DFT results

r2SCAN+rVV10//rev-vdW-DF2 run on reaction NiCp(NO)* → Ni(Cp)* + NO* on Si-terminated NiSi2(111) precovered with 2.6 N(CH3)2 per nm², cell cross-section 1.15 nm^2 (remark: the same calculation in rev-vdW-DF2 missed its lab check on clean surfaces' barriers) finished: activation barrier relative to the adsorbed reactant = 0.30 eV, transition-state energy referenced to the vapor-phase reactant = -1.20 eV
PBE0-D3(BJ)/SMD//B3LYP-D4 with 12 explicit outer waters run on reaction [TeO(OH)₂(H₂O)₂] + C₆H₈O₇ ⇌ [Te(C₆H₆O₇)(OH)₂(H₂O)] + 2 H₂O in aqueous solution, ligand, in any protonation state: citrate (remark: not checked against measurements, and ωB97M-V/SMD's mean absolute error on binding constants is 2.5 log units) finished: log_10 K (25 °C) = 5.4